Q: What does HSE06 give for Sc$_4$MoIr$_3$ intermetallic in I4/mmm (remark: doubtful; without LO-TO splitting)?
A: The highest Γ-point phonon frequency is 342 cm-1.

Task: estimate the MEAM (force field) result for CrFe$_5$Ni intermetallic in R3m (remark: without LO-TO splitting).
Answer: highest Γ-point phonon frequency 257 cm-1

Q: What does MACE-MPA-0 (machine-learned potential) give for HfTa2TiO8 in P2/m (remark: without LO-TO splitting)?
A: The highest Γ-point phonon frequency is 662 cm-1.

Task: estimate the r2SCAN result for Ti$_2$In intermetallic in Cmcm (remark: without LO-TO splitting).
Answer: highest Γ-point phonon frequency 271 cm-1

Task: estimate the HSE06+D3 result for SiHBr$_3$ in P6$_3$ (at 4 GPa) (remark: without LO-TO splitting).
Answer: highest Γ-point phonon frequency 2373 cm-1

Task: estimate the PET-OMat-S (machine-learned potential) result for FeNiAu2 in P4mm (remark: without LO-TO splitting).
Answer: highest Γ-point phonon frequency 231 cm-1

Task: estimate the LDA result for SnTeSe$_4$ in C2/m (remark: doubtful: it relaxed to a cell whose proportions differ from the given one's by over 8%; without LO-TO splitting).
Answer: highest Γ-point phonon frequency 224 cm-1

Task: estimate the MACE-MPA-0 (machine-learned potential) result for NbCrPt$_6$ intermetallic in P$\bar{6}$m2 (remark: without LO-TO splitting).
Answer: highest Γ-point phonon frequency 173 cm-1

Q: What does HSE06 give for MgZnGe in P63/mmc (remark: without LO-TO splitting)?
A: The highest Γ-point phonon frequency is 251 cm-1.

Task: estimate the PET-OMat-S (machine-learned potential) result for Ag4S3 in I41/amd (remark: without LO-TO splitting).
Answer: highest Γ-point phonon frequency 339 cm-1

Q: What does PBEsol give for Ca$_2$PtCuAl$_4$ intermetallic in Amm2 (remark: without LO-TO splitting)?
A: The highest Γ-point phonon frequency is 337 cm-1.

Q: What does PBEsol give for the niobium ruthenium carbide NbRu$_5$C$_4$ in P4/mmm (remark: without LO-TO splitting)?
A: The highest Γ-point phonon frequency is 532 cm-1.